First-principles data

interface between PdPb2 and Si(001) / r2SCAN / interface energy 0.54 J m-2
interface between Hf2Ga and c-BN(110) / r2SCAN / interface energy 2.46 J m-2